Simulation summary

Q: What does HSE06 + SOC give for the interface of Si1−xSnx (x = 0.09375) with Si1−xGex (x = 0.40625), (001) orientation, at the in-plane lattice constant of Si0.78125Ge0.21875?
A: The ΔE_c (Si0.59375Ge0.40625 relative to Si0.90625Sn0.09375) is 0.170 eV, the ΔE_v (Si0.90625Sn0.09375 relative to Si0.59375Ge0.40625) is -0.0350 eV, the computed bandgap of Si0.90625Sn0.09375 is 0.804 eV and the computed bandgap of Si0.59375Ge0.40625 is 0.939 eV.

Q: What does HSE06 + SOC give for the interface of GaAs1−xSbx (x = 0.25) with In0.4375Ga0.5625As0.75Sb0.25, (001) orientation, at the in-plane lattice constant of In0.375Al0.625As?
A: The ΔE_c (In0.4375Ga0.5625As0.75Sb0.25 relative to GaAs0.75Sb0.25) is -0.185 eV, the ΔE_v (GaAs0.75Sb0.25 relative to In0.4375Ga0.5625As0.75Sb0.25) is -0.104 eV, the computed bandgap of GaAs0.75Sb0.25 is 0.742 eV and the computed bandgap of In0.4375Ga0.5625As0.75Sb0.25 is 0.453 eV.